DFT results

PBEsol on r2SCAN+rVV10 geometries gives a polar o-phase (Pca21) ZrO₂ (001) film with 6 layers of metal ions and vacuum on both sides (polarization along the c axis, 1×2 cell, 2 added OH⁻ ions on the positive face and 2 added H⁺ ions on the negative face, 1 La_Zr with 1 F_O in the 53 Å² cell, dopants in the middle layers) (remark: not checked against measurements; includes a rearrangement of a face; sensitive to the arrangement of H; its sign can depend on which middle layer the dopants took) a change on doping in the vacuum-level step (polarization's positive face minus polarization's negative face) of -1.01 eV.